Within HSE06 on r²SCAN geometries, a Zn atom (bonded to 4 O; 3.54 Å from the defect) at an O vacancy holding two H (charge +2; as one H on metal and a hydroxyl; the missing O was bonded to 4 In; nearest metals In at 2.3 Å, In at 2.3 Å, In at 2.3 Å, In at 2.6 Å and Ga at 3.6 Å) in amorphous InGaZnO4 of low density (5.53 g/cm³) (remark: such values missed their lab check; a learned potential made the glass) is found to have a nuclear quadrupole coupling constant C_Q of ⁶⁷Zn of 26.0 MHz.